First-principles data

GGA-PBEsol predicts that the (001) face of C54 titanium disilicide in Fddd (film thickness 12.7 Å) has a surface energy of 2.14 J m-2.
GGA-PBE gives the (110) face of face-centered cubic palladium (film thickness 4.2 Å) a surface energy of 1.61 J m-2. As measured, Pd (fcc, Fm-3m) has a mean surface energy of 2.1 J/m².
WC gives the (100) face of FeB-type hafnium monosilicide (film thickness 10.2 Å) (remark: doubtful: it includes the strain energy of another functional's geometry) a surface energy of 2.67 J m-2.
GGA-PBE predicts that the (001) face of ε-dititanium nitride in P42/mnm (film thickness 7.5 Å) has a surface energy of 2.70 J m-2.
RPBE gives the (001) surface of α-PbO2-type GeO2 in Pbcn (7.2 Å film) (remark: doubtful: it includes the strain energy of another functional's geometry) a surface energy of 0.98 J m-2.
r2SCAN+rVV10 predicts that the (10-10) face of alpha-yttrium (film thickness 9.3 Å) has a surface energy of 1.16 J m-2.
GGA-PBEsol gives the (001) face of alpha-cristobalite silica in P41212 (film thickness 12.4 Å) (remark: doubtful: it includes the strain energy of another functional's geometry) a surface energy of 1.99 J m-2. Measurements on SiO2 (amorphous) find a mean surface energy of 0.26 J/m² (siloxane (Si-O-Si) surface).
PET-MAD-S 1.6 (machine-learned potential) gives the (11-20) face of GaAlO3 in R-3 (film thickness 4.9 Å) a surface energy of 1.84 J m-2.